DFT results

| Formula | Symmetry | Case | Method | Result | observed |
|---|---|---|---|---|---|
| aluminum nitride (AlN) | F-43m | temperature: 300, grain: 20 | r2SCAN+rVV10 | lattice contribution to the thermal conductivity at 300 K, maximized over direction (Boltzmann equation, r2SCAN functional) 321.52 W/(m·K); isotopically pure average lattice thermal conductivity at 300 K (r2SCAN, BTE) 321.87 W/(m·K); four-phonon scattering rate of heat-carrying phonons normalized to their total rate at 300 K (Boltzmann equation, r2SCAN functional) 2.0 %; phonon mean free path at 50% cumulative lattice thermal conductivity at 300 K (BTE, r2SCAN) 173.5 nm; κ_L along a at 300 K (BTE, r2SCAN) 321.52 W/(m·K); lattice thermal conductivity along the b axis at 300 K (BTE, r2SCAN) 321.52 W/(m·K) | AlN (phase not stated): thermal conductivity 185 W/(m K) (ceramic, sintered with 5% YF3, yttrium aluminate second phase) |
| HfS5Sc2 | C2/m | temperature: 300 | r2SCAN+rVV10 | lattice contribution to the thermal conductivity at 300 K, maximized over direction (Boltzmann equation, r2SCAN functional) 9.62 W/(m·K); isotopically pure average lattice thermal conductivity at 300 K (r2SCAN, BTE) 6.34 W/(m·K); four-phonon scattering rate of heat-carrying phonons normalized to their total rate at 300 K (Boltzmann equation, r2SCAN functional) 6.0 %; phonon mean free path at 50% cumulative lattice thermal conductivity at 300 K (BTE, r2SCAN) 56.1 nm; κ_L along a at 300 K (BTE, r2SCAN) 3.42 W/(m·K); lattice thermal conductivity along the b axis at 300 K (BTE, r2SCAN) 9.62 W/(m·K) | - |
| ordered W0.5Mo0.5S2 | Pmma | temperature: 300 | r2SCAN+D4 | lattice contribution to the thermal conductivity at 300 K, maximized over direction (Boltzmann equation, r2SCAN functional) 100.88 W/(m·K); isotopically pure average lattice thermal conductivity at 300 K (r2SCAN, BTE) 66.37 W/(m·K); four-phonon scattering rate of heat-carrying phonons normalized to their total rate at 300 K (Boltzmann equation, r2SCAN functional) 2.2 %; phonon mean free path at 50% cumulative lattice thermal conductivity at 300 K (BTE, r2SCAN) 183.9 nm; κ_L along a at 300 K (BTE, r2SCAN) 3.00 W/(m·K); lattice thermal conductivity along the b axis at 300 K (BTE, r2SCAN) 100.88 W/(m·K) | - |
| Te7S | P3221 | temperature: 300 | r2SCAN+rVV10 | lattice contribution to the thermal conductivity at 300 K, maximized over direction (Boltzmann equation, r2SCAN functional) 1.56 W/(m·K); isotopically pure average lattice thermal conductivity at 300 K (r2SCAN, BTE) 0.89 W/(m·K); four-phonon scattering rate of heat-carrying phonons normalized to their total rate at 300 K (Boltzmann equation, r2SCAN functional) 7.5 %; phonon mean free path at 50% cumulative lattice thermal conductivity at 300 K (BTE, r2SCAN) 27.9 nm | - |
| Ba11Cd6Sb12 | C2/m | temperature: 300 | r2SCAN+rVV10 | lattice contribution to the thermal conductivity at 300 K, maximized over direction (Boltzmann equation, r2SCAN functional) 0.90 W/(m·K); isotopically pure average lattice thermal conductivity at 300 K (r2SCAN, BTE) 0.61 W/(m·K); four-phonon scattering rate of heat-carrying phonons normalized to their total rate at 300 K (Boltzmann equation, r2SCAN functional) 14.9 %; phonon mean free path at 50% cumulative lattice thermal conductivity at 300 K (BTE, r2SCAN) 12.7 nm; κ_L along a at 300 K (BTE, r2SCAN) 0.48 W/(m·K); lattice thermal conductivity along the b axis at 300 K (BTE, r2SCAN) 0.90 W/(m·K) | - |
| rock-salt scandium nitride | - | - | r²SCAN | lattice contribution to the thermal conductivity at 300 K, maximized over direction (Boltzmann equation, r2SCAN functional) 39.35 W/(m·K) | - |
| CdGa4P4S | R3m | temperature: 300 | r²SCAN | lattice contribution to the thermal conductivity at 300 K, maximized over direction (Boltzmann equation, r2SCAN functional) 28.95 W/(m·K); isotopically pure average lattice thermal conductivity at 300 K (r2SCAN, BTE) 24.46 W/(m·K); four-phonon scattering rate of heat-carrying phonons normalized to their total rate at 300 K (Boltzmann equation, r2SCAN functional) 13.8 %; phonon mean free path at 50% cumulative lattice thermal conductivity at 300 K (BTE, r2SCAN) 144.8 nm; κ_L along a at 300 K (BTE, r2SCAN) 28.95 W/(m·K); lattice thermal conductivity along the b axis at 300 K (BTE, r2SCAN) 28.95 W/(m·K) | - |
| CuBe3AlO5 | R3m | temperature: 300 | r²SCAN | lattice contribution to the thermal conductivity at 300 K, maximized over direction (Boltzmann equation, r2SCAN functional) 112.52 W/(m·K); isotopically pure average lattice thermal conductivity at 300 K (r2SCAN, BTE) 87.53 W/(m·K); four-phonon scattering rate of heat-carrying phonons normalized to their total rate at 300 K (Boltzmann equation, r2SCAN functional) 4.7 %; phonon mean free path at 50% cumulative lattice thermal conductivity at 300 K (BTE, r2SCAN) 49.4 nm; κ_L along a at 300 K (BTE, r2SCAN) 112.52 W/(m·K); lattice thermal conductivity along the b axis at 300 K (BTE, r2SCAN) 112.52 W/(m·K) | - |